Calculated properties

formula  symmetry  system  method  remark  result
zincite (ZnO)  -  nitrogen replacing oxygen next to interstitial zinc, charge +2, spin 1/2, about C1 symmetry, nucleus: O with 4 Zn at 1.92 to 2.02 Å, 3.22 Å from the atom with the most spin  PBEsol on HSE06 geometries  -  ¹⁷O isotropic hyperfine coupling constant -2.10 MHz; ¹⁷O anisotropic hfi parameter (A∥ − a)/2 -6.86 MHz; CQ(¹⁷O) -0.93 MHz; N↑ − N↓ in the atom's Voronoi cell 0.041 electrons
the aqueous equilibrium [Zr(OH)(H2O)6]³⁺ + H2O ⇌ [Zr(OH)2(H2O)6]²⁺ + H⁺  -  -  ωB97M-V/SMD//B3LYP-D4 with no outer waters and a literature proton hydration energy  this method missed its lab check; the method's mean absolute error on like measurements is 4.1 log units  pK_a at 25 °C -4.8; standard molar Gibbs energy of reaction at 25 °C -27.4 kJ mol⁻¹
Al(C2H5)(acac) adsorbed on Al/Sc-terminated Al3Sc(111)  -  acac: acetylacetonate  rev-vdW-DF2  -  adsorbate Al–C bond length 1.97 Å; d_max(C-C) within the adsorbate 1.54 Å; longest Al–O bond in the adsorbed species 1.91 Å; longest C–O bond in the adsorbed species 1.49 Å
the gas-phase reaction GaMe2(NiPr2) → GaHMe2 + iPrN=CMe2  -  -  transition-state theory on CCSD(T)//PBE0-D3(BJ)  not checked against measurements  log10 of the first-order rate coefficient at the high-pressure limit, in s⁻¹, at 200 °C -2.7; log10 of the first-order rate coefficient at the high-pressure limit, in s⁻¹, at 300 °C 0.1; log10 of the first-order rate coefficient at the high-pressure limit, in s⁻¹, at 400 °C 2.1
the gas-phase dissociative ionization e⁻ + RhCp(cod) → RhCp + cod⁺ + 2 e⁻  -  cod: 1,5-cyclooctadiene  ωB97M-V//ωB97X-D3(BJ)  not checked against measurements  minimum energy thermochemically required for the reaction at 0 K 11.91 eV
Al(111) + 0.9 Br nm⁻² (terrace)  -  etch step *Al + *Br → AlBr(g) (the Al is an adatom, and takes Br from the terrace), 1.10 nm² slab cell  rev-vdW-DF2//r2SCAN+rVV10  not checked against measurements  energy change of reaction through to fully separated products 1.02 eV; reaction energy to the adsorbed products, before desorption -0.22 eV; energy change on desorption of the gaseous product 1.24 eV; reaction energy to the adsorbed product in its lowest form found -0.40 eV; negative of the adsorption energy of the gaseous product in its most stable adsorbed form found 1.42 eV
aqueous cleavage of the Si-Ge bond of Si(OSiH3)2(GeH3)-GeH3 (a cluster model of SiGe under its native oxide) by HF  -  3 extra explicit H2O, [etchant] = 1 M, associative pathway  LC-ωPBE-D3(BJ)/SMD//B3LYP-D4  this method missed its lab check; the change with temperature is unreliable; ωB97M-V's barriers for Ge and SiGe are far above those from measured etch rates  log10 of the Eyring rate constant per bond (s⁻¹) at 80 °C and 1 M etchant -0.1
gaseous TiOBr2⁺  -  doublet, cation of: dibromooxotitanium  ωB97X-D3(BJ)  -  d(Ti–O) 1.548 Å; Ti–Br interatomic distance (central atom to ligand) 2.409 Å; angle between two Ti–Br bonds 74 deg; Br–Ti–O interatomic angle 112 deg
InGaZnO4 in a low-density amorphous state at 5.53 g/cm³  -  O atom (bonded to 3 In and 1 Ga; to 2 In and 1 Ga without the defect; 2.65 Å from the defect) at an O vacancy (charge 0; the missing O was bonded to 2 In and 2 Ga; nearest metals Ga at 1.7 Å, In at 1.8 Å, In at 2.4 Å, Ga at 2.5 Å and In at 3.3 Å)  LAK on r2SCAN geometries  such values missed their lab check; a learned potential made the glass  ¹⁷O C_Q 2.51 MHz
wurtzite InN  P6_3mc, no. 186  hydrogen interstitial, charge state +1, free-carrier scattering neglected, defect concentration 1 × 10²⁰ cm⁻³, T = 300 K, RTA  r2SCAN + T-matrix and Boltzmann transport  this method missed its lab check on dopants that give free carriers; the defect's scattering is probably a little low; rough, as an atom is too loosely held to be harmonic  phonon frequency at 50% thermal conductivity accumulation 1.8 THz; mean free path below which phonons carry 50% of the heat 250 nm
bare monoclinic WO3(001)  -  ordered monolayer of the phosphonic acid C12H27O3P (R-PO(OH)2 → RPO3H* + H*, R = dodecyl, H* on a surface anion), 3.69 molecules per nm², 2 per cell  r2SCAN+rVV10 on rev-vdW-DF2 geometries  not checked against measurements; protons moved, so the layer isn't quite the equation's product  per-molecule reaction energy ΔEr (from the uncoated surface and gaseous reactant, ΔEr < 0 favorable) -2.93 eV
a-SiO2 with an OH site density of 4.1 sites/nm²  -  reaction O-H* + Hf(OiPr)4 → O-Hf(OiPr)3* + iPrOH (Hf(OiPr)4 = tetraisopropoxohafnium) at a full inhibitor layer of bis(dimethylamino)dimethylsilane (bound by SiMe2(NMe2)2 + H* → SiC4H12N* + C2H7N; 2.1 per nm²), less one molecule per cell,, lateral cell area 1.45 nm², under 10 Pa of gas  transition-state theory on rev-vdW-DF2//r2SCAN+rVV10  not checked against measurements; an unconfirmed saddle; crowded by its periodic images; one patch of a glass that a learned potential made; the reference layer relaxed to a lower form; the separated products may be too high; the slab has a lower form; with estimated vibrations  log₁₀ of the net reaction rate per surface site (s⁻¹) at 150 °C, side reactions ignored 3.9; log₁₀ of the net reaction rate per surface site (s⁻¹) at 250 °C, side reactions ignored 2.6; log₁₀ of the net reaction rate per surface site (s⁻¹) at 350 °C, side reactions ignored 1.5
clean (0001) surface of ruthenium  -  reaction [C4H10O3P]* + HfI4 → I* + [C4H10O3P]HfI3* at a full inhibitor layer of butylphosphonic acid (bound by BuPO3H2 → PC4H10O3* + ½ H2; 5.7 per nm²), less one molecule per cell,, in-plane cell area 1.57 nm²  r2SCAN+rVV10  not checked against measurements; includes a rearrangement of the surface; the reference layer relaxed to a lower form; the top may be a constrained point on the way into the layer  ΔETS (vs. separated reactants) 0.98 eV
isolated neutral Sc–Y atom pair  -  energetically most favorable electronic state identified  scalar-relativistic r2SCAN  -  highest occupied molecular orbital energy at a separation of 0.25 Å -3.49 eV; highest occupied molecular orbital energy at a separation of 0.3 Å -4.27 eV; highest occupied molecular orbital energy at a separation of 0.35 Å -3.80 eV; highest occupied molecular orbital energy at a separation of 0.4 Å -3.49 eV; highest occupied molecular orbital energy at a separation of 0.45 Å -3.54 eV; highest occupied molecular orbital energy at a separation of 0.5 Å -3.74 eV
the gas-phase reaction BiMe2 → BiMe + Me  -  -  a collision-limit estimate on PBE0-D3(BJ)  not checked against measurements  log10(k∞,max/s⁻¹) at 200 °C -1.2; log10(k∞,max/s⁻¹) at 300 °C 2.0; log10(k∞,max/s⁻¹) at 400 °C 4.2
gas-phase reaction PtMe2(cod) → PtMe2 + cod  -  cod: 1,5-cyclooctadiene  a collision-limit estimate on CCSD(T)//PBE0-D3(BJ)  not checked against measurements  log10(k∞,max/s⁻¹) at 200 °C -5.4; log10(k∞,max/s⁻¹) at 300 °C -0.9; log10(k∞,max/s⁻¹) at 400 °C 2.2
β-Si3N4(0001) surface terminated with 6.0 NH2 and 6.0 NH per nm²  -  band of the umbrella of CH3 bonded to Si (3 modes per cell) at the reacting site after the step N-H* + SiMe3Cl → N-SiMe3* + HCl, 1.5 nm² per periodic cell  rev-vdW-DF2  not checked against measurements; the product may have lower forms  IR band intensity per simulation cell (electric field along the surface normal) 21 km/mol
wurtzite-type AlN with indium substituted on 33.3% of the cation sites  -  (0001) film, equibiaxial strain -2%, one SQS realization (Al32In16N48), single polarization domain  r2SCAN+rVV10  this method missed its lab check  piezoelectric modulus d33,f of a laterally clamped film along the surface normal 2.64 pm/V
second transition state in the aqueous cleavage of the Ge-Ge bond of GeH(OH)2-GeH3 (a cluster model of germanium) by water  -  3 further explicit waters, in pure water, direct path with no adduct; at this point: 2 H transfers  B3LYP-D4/C-PCM  -  Ge–Ge distance to the leaving group 4.162 Å; imaginary-mode frequency νi (magnitude) 1323 1/cm
B at the Σ7 (321)[-111] symmetric tilt grain boundary in bcc W  -  interstitial, 2.66 solute atoms per nm²  LAK + Landauer transport  the same calculation in r2SCAN missed its lab check on pure metals' clean boundaries; the solute changed the boundary's structure; may not be converged  ΔγGB (specific resistance change from the clean GB) 0.23 fΩ m²; Sharvin-corrected specific resistance 1.60 fΩ m²; mean electron reflectivity 53.7 %; Landauer–Büttiker conductance per unit area 0.3354 ×10¹⁵ S/m²
Pt(MeCp)Me3 adsorbed on hydroxylated monoclinic HfO2(-111), with 2.3 terminal OH and 2.3 bridging OH per nm²  -  intact molecule, surface coverage 0.76 nm^-2  ωB97M-V//r2SCAN+rVV10  not checked against measurements  Ead (negative values indicate attraction to the surface) -1.09 eV
CuAu-ordered Ga0.5Al0.5As  P-4m2, no. 115  beryllium replacing gallium, alloy with an ordered atomic arrangement  r2SCAN with HSE06 band edges + a hydrogenic model with r2SCAN's band mass  this method missed its lab check  acceptor ionization energy (0/-) 0.04 eV; (0/-) level's depth below the conduction band minimum 1.81 eV
rutile SnO2  -  copper interstitial  HSE06 hybrid DFT  a lower state may be missing; less sure for a partly filled d or f shell; the host's gap may be too narrow; this method missed its lab check  (2+/+) level relative to the valence band maximum 2.30 eV; (2+/+) level's depth below the conduction band minimum 0.56 eV
the reaction MoHCp(CO)3* + H* → MoH(CO)3* + CpH* on Mo(110)  -  -  rev-vdW-DF2  this method missed its lab check; only an estimate, as no saddle converged; further bonds break past the saddle  activation energy Ea (reference: reactants adsorbed separately) 3.35 eV
SiH3F on Si-terminated Mo3Si(110)  -  -  optB88-vdW//rev-vdW-DF2  the same calculation in rev-vdW-DF2 missed its lab check  adsorption energy, with more negative values meaning stronger binding -1.43 eV; formation energy relative to HF(g), SiH4(g) and H2(g) -2.59 eV
4-layer stack of BN in Ab Ca Ac Cb stacking  -  site letters run upward through the stack, cations lowercase and anions uppercase  HSE06 on r2SCAN+rVV10 geometries  not checked against measurements  valence band edge vs. the vacuum level above the top surface (at 0.93 of the way along Γ→K) -6.529 eV; layer 1 character of the valence-band maximum (bottom layer = 1) 6 %; layer 2 character of the valence-band maximum (bottom layer = 1) 44 %; layer 3 character of the valence-band maximum (bottom layer = 1) 44 %; layer 4 character of the valence-band maximum (bottom layer = 1) 6 %; CBM energy at the M point referenced to the top-surface vacuum level -0.861 eV
diamond (C)  -  substitutional palladium, 1 × 10^20 defects per cm^3, each with charge -1 and 3 unpaired electrons, no phonon scattering by free carriers  r2SCAN + T-matrix and Boltzmann transport  this method missed its lab check on dopants that give free carriers; leaves out scattering by the defect's spin or reorientation  kL (T = 300 K, boundary scattering length 20 nm) 62.3 W/m·K; kL (T = 300 K, boundary scattering length 100 nm) 169 W/m·K; kL (T = 300 K, boundary scattering length 1000 nm) 320 W/m·K
wurtzite AlN  -  ruthenium interstitial, in the lowest-energy configuration along its migration path  r2SCAN meta-GGA  a rival form or path lies close; not checked against measurements  lowest principal elastic dipole moment at charge +2 and EF = Ev (positive sign: defect expands the lattice) 12.6 eV; intermediate principal value of the elastic dipole tensor (positive = expansive) for charge state +2, Fermi level at the VBM 12.6 eV; highest principal component of the elastic dipole tensor, P_max (charge state +2, Fermi level at the valence band maximum, positive for expansion of the host) 20.3 eV
wurtzite-type AlN with calcium substituted on 25% and zirconium on 25% of the cation sites  -  fully relaxed, single Al24Ca12Zr12N48 SQS  DFT-LDA  not checked against measurements  a lattice parameter 3.413 Å; cell length c 5.028 Å
SiH3OC(CF3)(CHC(CF3)(O))* → SiH2OC(CF3)(CHC(CF3)(O))* + H* on Rh(211)  -  -  harmonic transition-state theory on optB88-vdW//rev-vdW-DF2  the same calculation in rev-vdW-DF2 missed its lab check on barriers; a much lower path may exist; it probably has a faster way to split; no saddle was found on the path; further bonds break past the saddle  log10 of the forward rate constant in s⁻¹ at 200 °C -7.0; log10 of the forward rate constant in s⁻¹ at 300 °C -3.1; log10 of the forward rate constant in s⁻¹ at 400 °C -0.4; log₁₀(k_−1/s⁻¹), reverse step, per site with θ = 1 for each reacting adsorbate, T = 300 °C -12.9; log10 of the reactive sticking coefficient at 300 °C -0.5
ordered In0.125Al0.875N  Cm, no. 8  arsenic replacing indium, alloy with an ordered atomic arrangement  r2SCAN meta-GGA  -  Q_Bader(As), q = +2 2.23 e; Q_Bader(As), q = 0 1.29 e
reaction SiH2Cl2* → SiH2Cl* + Cl* on Si-terminated C54-TiSi2(111) precovered with 10.3 Cl per nm²  -  slab cell with a surface area of 1.36 nm²  RPBE//rev-vdW-DF2  the surface itself rearranges; the layer rearranges into a lower form than its reference; an adsorbed state may be short-lived; the layer has a lower arrangement that the search missed; counts from the reactant's rearranged layer; may include a further rebuilding of the surface; only an estimate, as no saddle converged; the reactant is unbound in this method, so this means little  forward activation barrier from the adsorbed reactant 4.10 eV